Q: What does MACE-MPA-0 (machine-learned potential) give for TiNb2CN2 (space group #139)?
A: The bulk modulus is 285 GPa.

Q: What does GGA-PBEsol give for Tl4As3Bi (space group #215)?
A: The bulk modulus is 41 GPa.

Q: What does GGA-PBEsol give for Ag3NiCu2Sn2 (space group #38)?
A: The bulk modulus is 121 GPa.

Q: What does MACE-MPA-0+D3(BJ) (machine-learned potential) give for LiAgIn2Se4 (space group #82)?
A: The bulk modulus is 42 GPa.